Calculated properties

Ga diffusion along the Cu(111)/N-terminated TiN(111) coincidence interface, surface cell ratio 4:3, misorientation 30°, ε1 = -2.4% and ε2 = -2.4% in TiN
functional: DFT-r2SCAN
remark: this method missed its lab check; an idealized interface
energy of the substitutional Ga above the most stable state of Ga there: 0.00 eV
energy of the pair of substitutional Ga and a vacancy on Cu sites above the most stable state of Ga there: 0.14 eV